Computed values

r²SCAN gives HfNaNbO₆Pb [F4̄3m, No. 216] a calculated E_gap of 3.1 eV.
HSE gives KNaO₄PTl [I4̄, No. 82] a calculated E_gap of 4.9 eV.